In3Ga2P4As (Imm2), -1.5% biaxial strain in the (001) plane / r2SCAN (remark: without LO-TO splitting) / highest zone-center phonon 360 cm⁻¹
InAu₂Y₂ (Cmmm) / r2SCAN / lowest optical phonon at the zone centre (negative if imaginary) 64.93 cm⁻¹